Cs$_{8}$VAs$_{14}$O$_{3}$F (P1), (100) facet | r2SCAN+rVV10 (remark: perhaps lowered by a distortion) | surface energy γ 0.23 J/m^2
In2BiSb (Cmmm), (100) surface | r2SCAN+rVV10 (remark: perhaps lowered by a distortion) | surface energy γ 0.37 J/m^2
stannite Cu$_{2}$HgSiTe$_{4}$ (I$\bar{4}$2m), (102) facet | r2SCAN+rVV10 | surface energy γ 0.48 J/m^2
NaAgNb$_{4}$Br$_{4}$F$_{24}$ (P$\bar{1}$), (1$\bar{1}$0) facet | r2SCAN+rVV10 (remark: perhaps lowered by a distortion) | surface energy γ 0.27 J/m^2
Cr3CoNiGeC (F-43m), (111) surface | r²SCAN | surface energy γ 2.14 J/m^2
MgB$_{2}$N$_{2}$ (R$\bar{3}$m), (10$\bar{1}$7) facet | r²SCAN | surface energy γ 0.60 J/m^2
LuRu (Pm$\bar{3}$m), (111) facet | r²SCAN | surface energy γ 1.98 J/m^2
CsBH$_{4}$ (cesium borohydride) (F$\bar{4}$3m), (210) facet | r²SCAN | surface energy γ 0.15 J/m^2